DFT results

PdRuTi4 (101) (P4/mmm, #123), 11.7 Å film by r2SCAN -> N(E) within ~0.2 eV of E_F 0.852 states/eV per atom
Mg2NbPd3 (101) (P4/mmm, #123), 5.6 Å film by PBEsol -> N(E) within ~0.2 eV of E_F 0.587 states/eV per atom
PdNiSn (P21/m), (001) surface, 12.4 Å film by HSE06 -> N(E) within ~0.2 eV of E_F 0.298 states/eV per atom
Pd5Pt (11-20) (P-6m2, #187), 6.8 Å film by r2SCAN+SOC -> N(E) within ~0.2 eV of E_F 1.943 states/eV per atom
In3Ir2Mg3Pt (10-10) (P-62m, #189), 13.2 Å film by r2SCAN -> N(E) within ~0.2 eV of E_F 0.382 states/eV per atom
Ti2TaMo2 (R-3m), (0001) surface, 4.6 Å film by LDA -> N(E) within ~0.2 eV of E_F 0.935 states/eV per atom
Co2La2Mg (C2/m, #12) by rMS-RPBEl -> N(E) within ~0.2 eV of E_F 0.657 states/eV per atom
Cr8W (110) (I4/mmm, #139), 18.2 Å film by WC -> N(E) within ~0.2 eV of E_F 0.846 states/eV per atom